Calculated properties

tetragonal Hf5S4 (hafnium sulfide) (I4/m, no. 87)
functional: DFT-HSE06
remark: doubtful
near-Fermi-level density of states (DOS, window half-width ≈ 0.2 eV): 0.301 states/eV per atom

orthorhombic Zr4N3 (zirconium nitride) (Cmmm, no. 65)
functional: DFT-HSE06
near-Fermi-level density of states (DOS, window half-width ≈ 0.2 eV): 0.306 states/eV per atom

trigonal intermetallic Ni2In3 (P-3m1, no. 164)
functional: DFT (LDA)
near-Fermi-level density of states (DOS, window half-width ≈ 0.2 eV): 0.331 states/eV per atom

orthorhombic intermetallic MnPt4CoNi3 (Imm2, no. 44), biaxially strained by +3% in the (001) plane
functional: DFT-r2SCAN
near-Fermi-level density of states (DOS, window half-width ≈ 0.2 eV): 0.784 states/eV per atom
spin polarization near the Fermi level: -33.98 %
highest spin moment of any atom: 3.952 Bohr magnetons
elastic strain energy: 25.32 meV per atom
⟨σ∥⟩ (tension positive): 9.708 GPa

PtB (I4/mmm), +1.8% shear strain between [110] and [001]
functional: DFT-PBEsol
near-Fermi-level density of states (DOS, window half-width ≈ 0.2 eV): 0.096 states/eV per atom
elastic strain energy: 0.758 meV per atom
shear component of the stress tensor: 0.997 GPa

cubic Sc3GeN (Pm-3m, no. 221), 12 GPa
functional: DFT-PBEsol
near-Fermi-level density of states (DOS, window half-width ≈ 0.2 eV): 0.504 states/eV per atom

monoclinic intermetallic FeRuIr4 (P2/m, no. 10)
functional: DFT (LDA)
near-Fermi-level density of states (DOS, window half-width ≈ 0.2 eV): 1.010 states/eV per atom
spin polarization near the Fermi level: 3.84 %
highest spin moment of any atom: 1.838 Bohr magnetons

tetragonal Sr2Pt4AgSb3 (strontium platinum silver antimonide) (P-4m2, no. 115), -4.5% [001] uniaxial strain
functional: SCAN
near-Fermi-level density of states (DOS, window half-width ≈ 0.2 eV): 0.348 states/eV per atom

orthorhombic intermetallic Ti2Mo5Co (Pmmm, no. 47), +3% [100] uniaxial strain
functional: DFT-PBEsol
near-Fermi-level density of states (DOS, window half-width ≈ 0.2 eV): 0.796 states/eV per atom
spin polarization near the Fermi level: 8.26 %
highest spin moment of any atom: 0.856 Bohr magnetons
elastic strain energy: 10.82 meV per atom
uniaxial stress σ (positive in tension): 7.627 GPa

tetragonal ZrNi2Si2 (zirconium nickel silicide) (I4/mmm, no. 139), +4.5% shear deformation between [100] and [001]
functional: DFT-r2SCAN
near-Fermi-level density of states (DOS, window half-width ≈ 0.2 eV): 0.544 states/eV per atom
elastic strain energy: 8.935 meV per atom
shear component of the stress tensor: 4.710 GPa

cubic intermetallic Cr3Sn (Pm-3n, no. 223)
functional: optB86b-vdW
near-Fermi-level density of states (DOS, window half-width ≈ 0.2 eV): 0.993 states/eV per atom

Tl2AgSb (Amm2), at 2 GPa
functional: mBEEF
near-Fermi-level density of states (DOS, window half-width ≈ 0.2 eV): 0.319 states/eV per atom
average Fermi velocity: 8.285 10⁵ m/s

monoclinic intermetallic LaYAg3Zn (Cm, no. 8), biaxially strained by +2% in the (100) plane
functional: WC
near-Fermi-level density of states (DOS, window half-width ≈ 0.2 eV): 0.763 states/eV per atom

HfMoS2Te2 (P3m1)
functional: DFT-HSE06
remark: doubtful: the average over energy may be far from the value at the Fermi level itself, and can even change the other way
near-Fermi-level density of states (DOS, window half-width ≈ 0.2 eV): 0.256 states/eV per atom

tetragonal Zr2GeAsTe2 (P-4m2, no. 115)
functional: rev-vdW-DF2
near-Fermi-level density of states (DOS, window half-width ≈ 0.2 eV): 0.348 states/eV per atom

tetragonal intermetallic ZnNiPd6 (P4/mmm, no. 123)
functional: r2SCAN+SOC
near-Fermi-level density of states (DOS, window half-width ≈ 0.2 eV): 1.117 states/eV per atom
highest spin moment of any atom: 1.002 Bohr magnetons
largest single-atom μ_orb (magnitude): 0.081 Bohr magnetons

tetragonal intermetallic Ti4FeAl5 (P4/mmm, no. 123)
functional: DFT-r2SCAN
near-Fermi-level density of states (DOS, window half-width ≈ 0.2 eV): 0.755 states/eV per atom

tetragonal intermetallic ScVIr6 (P4/mmm, no. 123), +0.75% shear deformation between [100] and [001]
functional: SCAN+rVV10
near-Fermi-level density of states (DOS, window half-width ≈ 0.2 eV): 0.705 states/eV per atom

tetragonal Sr2RhCdN (strontium rhodium cadmium nitride) (P4/mmm, no. 123)
functional: PBEsol+SOC
near-Fermi-level density of states (DOS, window half-width ≈ 0.2 eV): 0.394 states/eV per atom

Sc4IrAu2Zn (R-3m), on the lattice of Sc4IrCu2Zn
functional: DFT-PBEsol
near-Fermi-level density of states (DOS, window half-width ≈ 0.2 eV): 0.738 states/eV per atom

AuPd3 (Cmmm), at 4.5 GPa
functional: DFT-r2SCAN
near-Fermi-level density of states (DOS, window half-width ≈ 0.2 eV): 1.373 states/eV per atom
average Fermi velocity: 2.837 10⁵ m/s

PdSe (R-3m), on the lattice of PtSe
functional: rVV10
near-Fermi-level density of states (DOS, window half-width ≈ 0.2 eV): 0.617 states/eV per atom
average Fermi velocity: 5.896 10⁵ m/s
Hill shear modulus: 15.11 GPa
Hill-averaged Young's modulus: 41.54 GPa
stiffness matrix element C11: 92.63 GPa
stiffness matrix element C12: 60.96 GPa

cubic intermetallic TiTa2Mo (F-43m, no. 216)
functional: rMS-RPBEl
near-Fermi-level density of states (DOS, window half-width ≈ 0.2 eV): 1.462 states/eV per atom
average Fermi velocity: 4.651 10⁵ m/s
energy difference ΔE with respect to the Immm phase: 68.00 meV per atom

tetragonal Pd5Ag2Te (palladium silver telluride) (I4mm, no. 107), +2.4% axial strain along [001] at fixed cross-section
functional: DFT (LDA)
near-Fermi-level density of states (DOS, window half-width ≈ 0.2 eV): 0.515 states/eV per atom

tetragonal intermetallic BaAl4 (I4/mmm, no. 139), biaxially strained by -1.5% in the (001) plane
functional: PBEsol+D3
near-Fermi-level density of states (DOS, window half-width ≈ 0.2 eV): 0.253 states/eV per atom
elastic strain energy: 3.307 meV per atom
⟨σ∥⟩ (tension positive): -1.601 GPa

tetragonal intermetallic Co4Ga3Sn (P4/mmm, no. 123), +1.5% axial strain along [100] at fixed cross-section
functional: DFT-r2SCAN
near-Fermi-level density of states (DOS, window half-width ≈ 0.2 eV): 0.597 states/eV per atom
elastic strain energy: 2.200 meV per atom
uniaxial stress σ (positive in tension): 3.964 GPa

GdPd2Ga3 (P6/mmm), on the lattice of GdPd2Al3
functional: rVV10+U
near-Fermi-level density of states (DOS, window half-width ≈ 0.2 eV): 0.385 states/eV per atom
spin polarization near the Fermi level: -5.40 %
highest spin moment of any atom: 6.913 Bohr magnetons

monoclinic intermetallic CoCu2Al4 (C2/m, no. 12)
functional: MS0
near-Fermi-level density of states (DOS, window half-width ≈ 0.2 eV): 0.409 states/eV per atom

cubic intermetallic Ti3Sn (Pm-3m, no. 221), biaxially strained by +1.6% in the (001) plane
functional: DFT-r2SCAN
remark: doubtful: the average over energy may be far from the value at the Fermi level itself, and can even change the other way
near-Fermi-level density of states (DOS, window half-width ≈ 0.2 eV): 1.234 states/eV per atom

tetragonal titanium monoboride (I41/amd, no. 141)
functional: DFT-PBEsol
near-Fermi-level density of states (DOS, window half-width ≈ 0.2 eV): 0.555 states/eV per atom
Hill shear modulus: 199.7 GPa
Hill-averaged Young's modulus: 459.9 GPa
stiffness matrix element C11: 474.1 GPa
stiffness matrix element C12: 97.99 GPa
stiffness matrix element C13: 95.46 GPa
observed: TiB (Pnma): Young's modulus = 467 GPa (whisker)

eta-AuSn4 (Ccce, no. 68), +1% [010] uniaxial strain
functional: WC
near-Fermi-level density of states (DOS, window half-width ≈ 0.2 eV): 0.450 states/eV per atom

orthorhombic intermetallic Pt3Ag (Pmm2, no. 25)
functional: DFT-PBEsol
near-Fermi-level density of states (DOS, window half-width ≈ 0.2 eV): 1.226 states/eV per atom
average Fermi velocity: 3.071 10⁵ m/s